DFT results

r2SCAN run on GeScTb [I4/mmm] finished: shear modulus = 53 GPa, modulus of elasticity in tension = 129 GPa
r2SCAN run on BSZr2 [R-3m] finished: density ρ = 5.68 g/cm³, energy above the lowest-energy combination of other phases = 23 meV atom⁻¹, E_coh per atom = 6.49 eV/atom, N(EF) = 0.31 per eV per atom
r²SCAN+U run on GdNaO4Ti [Pbcm] (remark: without LO-TO splitting) finished: maximum zone-center phonon frequency (no LO-TO splitting) = 905 cm⁻¹
r²SCAN+rVV10 run on Ba4In2S5Te2 [P4/mbm] finished: formation energy from the elements = -1.80 eV/atom